* InNbTiC in P-3m1, on the lattice of HfNbInC: MACE-MPA-0 (machine-learned potential) GH 66.09 GPa, Young's modulus (Voigt–Reuss–Hill average) 162.0 GPa, second-order elastic constant C11 202.7 GPa, second-order elastic constant C12 61.68 GPa, second-order elastic constant C13 41.31 GPa, second-order elastic constant C33 192.9 GPa
* InMg2O4 in I4/mmm: MACE-MPA-0 (machine-learned potential) lowest optical phonon frequency at Γ (imaginary shown as negative) -264.8 1/cm
* B2 CoGa in Pm-3m, +1.5% biaxial strain in the (111) plane: HSE06 calculated band gap 0.00 eV
* Mg2GeO4 in I-42d: rigid-ion Morse (force field) GH 31.61 GPa, Young's modulus (Voigt–Reuss–Hill average) 86.08 GPa, second-order elastic constant C11 118.1 GPa, second-order elastic constant C12 80.79 GPa, second-order elastic constant C13 110.4 GPa, second-order elastic constant C33 160.8 GPa; vs measured: Mg2GeO4 (spinel, Fd-3m): shear modulus = 110 GPa (single crystal, 298 K)
* Ru6NbTi5 in Immm: PBEsol Debye temperature ΘD from the average sound velocity 477.8 K
* ordered FeSn0.5Si0.5 in P4/mmm: PBEsol (remark: doubtful) second-order elastic constant C11 366.4 GPa, second-order elastic constant C13 129.9 GPa, second-order elastic constant C33 294.5 GPa, VRH Poisson's ratio 0.339, polycrystalline longitudinal sound velocity 5.794 km/s
* HoSb2O4Cl in P4/mmm: revPBE0 magnetization M 0.50 μ_B/atom
* ordered SnS1.2Te0.8 in P3m1, -0.8% biaxial strain in the (0001) plane: r²SCAN+D3(BJ) strain perpendicular to the (0001) plane 0.811 %
* Sn3AlAg6 in Cm: PET-OMAD-S (machine-learned potential) bulk modulus B0 73 GPa
* Pd3Si4 in C2/m, +2% biaxial strain in the (100) plane: SevenNet-0 (machine-learned potential) energy relative to the unstrained structure 4.154 meV per atom, half-trace of the in-plane stress tensor (compression negative) 2.091 GPa
* ordered W0.5Mo0.5 in Cmm2: WC density of states N(E) averaged over approximately EF ± 0.2 eV 0.565 states/eV per atom
* Ga2MgTe4 in I422, at 6 GPa: r2SCAN cell length a 7.529 angstrom, unit cell dimension c 6.455 angstrom, ρ 6.119 g/cm³, average nearest-neighbor distance 2.679 angstrom, smallest first-neighbour distance of tellurium 2.596 angstrom, distance from tellurium to the furthest atom in its first coordination sphere 2.596 angstrom